First-principles data

Formula & System & Method & Remark & Result \\
\hline
a-Si$_3$N$_4$ slab terminated by NH$_2$ (4.3 nm⁻²) and NH (4.3 nm⁻²) & (cyclopentadienyl)trimethoxohafnium adsorbed, lateral cell area: 1.16 nm² & r2SCAN+rVV10 & one patch of a glass that a learned potential made; the slab has a lower form & minimum interatomic distance between O of the adsorbed molecule and Si of the substrate surface 1.86 angstrom; minimum interatomic distance between Hf of the adsorbed molecule and N of the substrate surface 2.36 angstrom; minimum interatomic distance between O of the adsorbed molecule and H of the substrate surface 2.13 angstrom; Δd$_{max}$(Hf–O)/d$_0$ upon adsorption 12 %; sum of the Bader net atomic charges over the adsorbed molecule -0.14 e \\
bare C54 TiSi$_2$(001) surface & butylphosphonic acid adsorbed, lateral cell area: 1.57 nm² & r2SCAN+rVV10 & the slab has a lower form & minimum interatomic distance between O of the adsorbed molecule and Si of the substrate surface 1.76 angstrom; minimum interatomic distance between O of the adsorbed molecule and Ti of the substrate surface 2.07 angstrom; minimum interatomic distance between P of the adsorbed molecule and Si of the substrate surface 2.36 angstrom; Δd$_{max}$(P–O)/d$_0$ upon adsorption 19 %; sum of the Bader net atomic charges over the adsorbed molecule -1.52 e \\
amorphous SiO$_2$ with 4.1 OH/nm² & Mo(CO)6 adsorbed on a full inhibitor layer of methanesulfonic acid (bound by MeSO3H + OH* → CH3SO3* + H2O; 3.4 per nm²), lateral cell area: 1.45 nm² & r2SCAN+rVV10 & one patch of a glass that a learned potential made; the slab has a lower form & minimum interatomic distance between O of the adsorbed molecule and Si of the substrate surface 3.16 angstrom; precursor Mo height above the top non-hydrogen atom of the undisturbed layer 1.0 angstrom; sum of the Bader net atomic charges over the adsorbed molecule -0.01 e \\
amorphous Si2N2O with 1.7 NH2, 3.4 OH and 3.4 NH per nm² & Mo(CO)6 adsorbed, 1.18 nm² cell & r2SCAN+rVV10 & one patch of a glass that a learned potential made; the slab has a lower form & minimum interatomic distance between O of the adsorbed molecule and Si of the substrate surface 3.17 angstrom; sum of the Bader net atomic charges over the adsorbed molecule -0.03 e \\